Computed values

Calculations on hexagonal Nb3Se4 (P63/m) with r2SCAN+rVV10 yield an elongation of the Wulff shape of 1.25, a Wulff shape flatness of 1, a surface area fraction of the dominant form on the equilibrium crystal shape of 55 %, an area-weighted mean surface energy from the Wulff construction of 0.87 J m-2, a formation energy ΔE_f for a 5 nm crystallite of -0.880 eV atom⁻¹ and a Wulff crystal sphericity of 0.93.
Calculations on orthorhombic Sc5Sb4Te (Immm) with r2SCAN+rVV10 yield a calculated electronic band gap of 0.0 eV.
With r²SCAN, we obtain for tetragonal Mo4Nb5 (I4/mmm) a D_calc of 9.31 g/cc, a decomposition energy ΔE_d (compound minus competing phases) of 14 meV atom⁻¹, a cohesive energy E_c of 6.19 eV atom⁻¹ and a Fermi-level density of states of 0.62 per eV per atom.
Calculations on trigonal In2Bi2Te5 (P-3m1) with r2SCAN+rVV10 yield a net magnetization of 0.0 Bohr magnetons per atom.
Calculations on tetragonal SnPd5P(001) (P4/mmm) (sites: 1) with RPA, on RPBE's structures yield an E_ads^RPA(OH) of 0.06 eV.
With r²SCAN, we obtain for monoclinic Al18Ni9FeMn8 (C2/m) a volume of 13 Å^3/atom.
Calculations on orthorhombic Pd2B(010) (Pnnm) with GGA-PBEsol yield a surface formation energy of 1.9 J m-2.
Calculations on triclinic (C6H13N2)(H2AsO4)·H2O (P-1) with DD-r2SCANH with spin-orbit coupling yield a calculated electronic band gap of 7.8 eV.
With r2SCANh, we obtain for BaCuS3 (P21) a D_calc of 4.04 g/cc and a decomposition energy ΔE_d (compound minus competing phases) of 74 meV atom⁻¹.
Calculations on hexagonal Pb3La5C(10-12) (P63/mcm) with r²SCAN yield a surface formation energy of 0.8 J m-2.
With r²SCAN, we obtain for tetragonal Ir5Mg2SiB2(110) (P4/mbm) a r2SCAN-calculated adsorption energy E_ads for CO of -1.594 eV.
Calculations on tetragonal SnIn6Pt2Pr(116) (I4/mmm) with RPBE yield a surface formation energy of 0.6 J m-2.